With PET-OMat-S+D3(BJ) (machine-learned potential), we obtain for ordered Cd<sub>0.25</sub>Hg<sub>0.75</sub>I<sub>2</sub> in P-42m an isotropic shear modulus μ (Hill approximation) of 5.91 GPa, a Young's modulus (Voigt–Reuss–Hill average) of 15.57 GPa, a c<sub>11</sub> of 20.71 GPa, a c<sub>12</sub> of 15.45 GPa, a c<sub>13</sub> of 11.06 GPa and a c<sub>33</sub> of 15.27 GPa.
With WC, we obtain for NiRu in Pm-3m a D(E) averaged from about 0.2 eV below to about 0.2 eV above E<sub>F</sub> of 1.146 states/eV per atom and a mean Fermi velocity ⟨v<sub>F</sub>⟩ of 4.186 10⁵ m/s.
Calculations on Ge<sub>2</sub>S<sub>5</sub>Sb<sub>2</sub> in Cm with PET-OMat-S (machine-learned potential) yield a formation energy of -0.21 eV per atom.
Calculations on CrZrCN in R3m (-0.5% biaxial strain in the (0001) plane) with SevenNet-0 (machine-learned potential) (remark: not the ground state) yield a cell volume per atom of 10.6 A^3/atom.
With PBE, we obtain for ordered Ta<sub>1.5</sub>Nb<sub>0.5</sub>O<sub>5</sub> in Pmm2 ((001) in-plane biaxial strain of +1.5%) a direction-averaged hole mass m<sub>h</sub> (harmonic mean) of 1.914 mₑ, a strain-induced change in total energy of 5.977 meV atom⁻¹ and a direction-averaged in-plane stress σ<sub>ip</sub> (positive for tension) of 5.330 GPa.
Calculations on Cr<sub>2</sub>F<sub>8</sub>InLi in I422 ((001) in-plane biaxial strain of -2.4%) with PBE yield a calculated band gap of 0.49 eV.
With PBE, we obtain for Fe<sub>12</sub>LaSi<sub>6</sub> in R-3m a cell parameter a of 10.51 Å and a c-axis length of 7.922 Å.
Calculations on Cu<sub>3</sub>Se<sub>2</sub> in Cmm2 ((001) in-plane biaxial strain of -3.6%) with PBE (remark: doubtful: it relaxed to a cell whose proportions differ from the given one's by over 8%) yield a D(E) averaged from about 0.2 eV below to about 0.2 eV above E<sub>F</sub> of 0.781 states/eV per atom, a strain-induced change in total energy of 9.865 meV atom⁻¹ and a direction-averaged in-plane stress σ<sub>ip</sub> (positive for tension) of -2.420 GPa.